| crystal | system | functional | remark | result |
|---|---|---|---|---|
| methylated amorphous SiO2 (a model of SiOCH), with 2.8 Si-CH3 and 1.4 OH per nm² | diethyl disulfide adsorbed, 1.45 nm² cell | optB88-vdW//r2SCAN+rVV10 | not checked against measurements; one patch of a glass that a learned potential made; the slab may have a lower form | molecular E_ads, negative for exothermic adsorption -0.96 eV |
| gaseous SnHMe2 | name: hydridodimethyltin | binary-encounter-Bethe (BEB) theory on Hartree-Fock orbitals with an ωB97M-V threshold | not checked against measurements | peak value of the total electron ionisation cross-section Q_ion 10.8 Å²; electron impact energy at maximum σ_ion 62 eV |